First-principles data

* oxalic-acid-induced rupture of the Ge-O linkage in the Ge(OH)3-OGe(OH)3 cluster (a model of GeO2) in aqueous solution, plus 3 explicit H2O, etchant conc. 1 M, proceeding associatively: r2SCAN-D4/SMD//B3LYP-D4 (remark: this method missed its lab check; in ωB97M-V/SMD it lies below a neighboring minimum, so is no barrier from that side) TS2 free energy referenced to the free reactants (H-transfer step, T = 25 °C) 18.6 kJ/mol
* aqueous acid attack by H3O⁺ on cluster-modeled GeO2 (Ge(OGeH3)(OH)2-OGeH3) with hydrolytic Ge-O bond rupture, plus 3 explicit H2O, etchant conc. 1 M, proceeding associatively: r2SCAN-D4/SMD//B3LYP-D4 (remark: this method missed its lab check; in ωB97M-V/SMD it lies below a neighboring minimum, so is no barrier from that side; probably too high, as the hydronium must stay beside the bond) TS2 free energy referenced to the free reactants (H-transfer step, T = 25 °C) 36.6 kJ/mol
* the aqueous cleavage of the Si-Cl bond of Si(SiH3)3-Cl (a cluster model of silicon after a halogen's etch) by H3PO4, 3 further explicit waters, etchant at 1 mol/L, associative path: LC-ωPBE-D3(BJ)/SMD//B3LYP-D4 (remark: this method missed its lab check; no saddle was found, so a constrained structure stands in for it) ΔG(isolated reactants → transition state 2) for cleavage of the Si–Cl bond at 25 °C 53.0 kJ/mol
* H3PO4 cleavage of the Si-O bond in Si(CH2CH2CF3)(OH)2-OSiH3, a cluster model of a low-k film or silane monolayer, in aqueous solution, plus 3 explicit H2O, etchant conc. 1 M, proceeding associatively: ωB97M-V/SMD//B3LYP-D4 (remark: this method missed its lab check; in ωB97M-V/SMD it lies below a neighboring minimum, so is no barrier from that side) ΔG(isolated reactants → transition state 2) for cleavage of the Si–O bond at 25 °C 65.2 kJ/mol
* aqueous-phase scission of the silicon–nitrogen bond in SiF3-NHSi(CH3)3 (a molecular model for SiCN) by HF, plus 3 explicit H2O, etchant conc. 1 M, proceeding associatively: r2SCAN-D4/SMD//B3LYP-D4 (remark: this method missed its lab check; in ωB97M-V/SMD it lies below a neighboring minimum, so is no barrier from that side) TS2 free energy referenced to the free reactants (H-transfer step, T = 25 °C) -6.9 kJ/mol
* reaction of the HF2⁻ anion with Si(SiH3)2(OH)–GeH3 (model compound for SiGe) that cleaves the Si–Ge linkage in water, plus 3 explicit H2O, etchant conc. 1 M, proceeding associatively: ωB97M-V/SMD//B3LYP-D4 (remark: this method missed its lab check; no saddle was found, so a constrained structure stands in for it; in ωB97M-V/SMD it lies below a neighboring minimum, so is no barrier from that side) ΔG(isolated reactants → transition state 2) for cleavage of the Si–Ge bond at 25 °C 42.0 kJ/mol
* wet-etch step in which acid hydrolysis with H3O⁺(aq) breaks the B-O bond of B(OH)2-OSi(OH)3 (model cluster for borosilicate glass), plus 6 explicit H2O, etchant conc. 1 M, proceeding associatively: LC-ωPBE-D3(BJ)/SMD//B3LYP-D4 (remark: this method missed its lab check; in ωB97M-V/SMD it lies below a neighboring minimum, so is no barrier from that side; probably too high, as the hydronium must stay beside the bond) Gibbs free energy change from the isolated reactants to the second transition state (involving 2 H transfers) at 25 °C 47.1 kJ/mol, Gibbs energy ΔG at 25 °C of transition state 3 (boron–oxygen bond cleavage accompanied by hydrogen transfer) referenced to infinitely separated reactants 49.7 kJ/mol
* bond-breaking attack by aqueous HF, with H3O⁺ present, on the Ti–O bond of the Ti-silicate model cluster Ti(OH)3–OSi(OH)3, 3 additional explicit water molecules, 1 M preassociated etchant, incoming ligand binds to the metal first: ωB97M-V/C-PCM//B3LYP-D4 (remark: this method missed its lab check; a structure keeps a stray imaginary mode; includes the metal's uptake of water; the metal may hold too few waters; forms with a further bridge, which can be much lower, were left out) TS2 free energy referenced to the free reactants (H-transfer step, T = 25 °C) -48.6 kJ/mol
* water-induced Si–O bond scission in aqueous Si(OSiH3)F2-OSiH3 (a molecular model of SiO2), in neat water with 6 additional explicit waters, associative route: ωB97M-V/SMD//B3LYP-D4 (remark: this method missed its lab check; in ωB97M-V/SMD it lies below a neighboring minimum, so is no barrier from that side) Gibbs free energy change from the isolated reactants to the second transition state (involving 2 H transfers) at 25 °C 23.9 kJ/mol
* the aqueous cleavage of the Hf-N bond of Hf(OH)3-NHHf(OH)3 (a cluster model of the oxidised surface of a nitride of Hf) by H2O2 (keeping its O-O bond), 3 further explicit waters, etchant at 1 mol/L, a path on which the metal first binds the new group: PBE0-D3(BJ)/SMD//B3LYP-D4 (remark: this method missed its lab check; in ωB97M-V/SMD it lies below a neighboring minimum, so is no barrier from that side; includes the metal's uptake of water; the metal may hold too few waters; forms with a further bridge, which can be much lower, were left out) TS2 free energy referenced to the free reactants (H-transfer step, T = 25 °C) -138.0 kJ/mol, Gibbs energy ΔG of transition state 3 (hydrogen transfer step) with respect to infinitely separated reactants at 25 °C -163.9 kJ/mol
* H2O2-induced oxidation in water of the In–As linkage in an In(OH)2(H2O)–AsH2 cluster representing InAs, additional explicit waters: none, etchant: 1 mol/L, oxidation mechanism: stepwise: ωB97M-V/SMD//B3LYP-D4 (remark: this method missed its lab check; in ωB97M-V/SMD it lies below a neighboring minimum, so is no barrier from that side; includes the metal's uptake of water; the metal may hold too few waters) Gibbs free energy change from the isolated reactants to the second transition state (involving 2 H transfers) at 25 °C -228.5 kJ/mol
* the aqueous cleavage of the Si-Ge bond of SiH2(GeH3)-GeH3 (a cluster model of SiGe) by F⁻, 6 further explicit waters, etchant at 1 mol/L, associative path: LC-ωPBE-D3(BJ)/SMD//B3LYP-D4 (remark: this method missed its lab check; no saddle was found, so a constrained structure stands in for it) ΔG(isolated reactants → transition state 2) for cleavage of the Si–Ge bond at 25 °C 92.0 kJ/mol, G(TS3, Si-O forming) − G(separated reactants) at 25 °C 93.4 kJ/mol
* the aqueous oxidation of the Si-Si bond of SiHF2-SiH3 (a cluster model of silicon) by ClO⁻, 3 further explicit waters, etchant at 1 mol/L, multistep oxidation: r2SCAN-D4/SMD//B3LYP-D4 (remark: this method missed its lab check; no saddle was found, so a constrained structure stands in for it) relative Gibbs free energy of transition state 2 vs. separated reactants, Si–O bond forming and Si–O bond breaking, at 25 °C 32.5 kJ/mol
* Br2-induced oxidation in water of the In–P linkage in an In(OH)2(H2O)–PH2 cluster representing InP, explicit solvation by 3 extra waters, 1 molar etchant, oxidation in more than one elementary step: ωB97M-V/C-PCM//B3LYP-D4 (remark: this method missed its lab check; no saddle was found, so a constrained structure stands in for it; in ωB97M-V/SMD it lies below a neighboring minimum, so is no barrier from that side; includes the metal's uptake of water; the metal may hold too few waters) relative free energy of TS2 at 25 °C (P-Br bond formation, separated reactants taken as zero) -180.3 kJ/mol
* the aqueous cleavage of the Ge-Si bond of Ge(SiH3)2(OH)-SiH3 (a cluster model of SiGe) by NH2O⁻, 3 further explicit waters, etchant at 1 mol/L, associative path: ωB97M-V/SMD//B3LYP-D4 (remark: this method missed its lab check; no saddle was found, so a constrained structure stands in for it) ΔG(isolated reactants → transition state 2) for cleavage of the Ge–Si bond at 25 °C 84.3 kJ/mol
* NH3-assisted hydrolysis of the Si–N bond in the silicon nitride cluster model Si(NHSiH3)(NH2)2-NHSiH3 in aqueous solution, plus 3 explicit H2O, etchant conc. 1 M, proceeding associatively: r2SCAN-D4/SMD//B3LYP-D4 (remark: this method missed its lab check; in ωB97M-V/SMD it lies below a neighboring minimum, so is no barrier from that side) Gibbs free energy change from the isolated reactants to the second transition state (involving 2 H transfers) at 25 °C 43.7 kJ/mol, fourth transition-state free energy with respect to infinitely separated reactants (silicon–nitrogen bond cleavage, 25 °C) 27.0 kJ/mol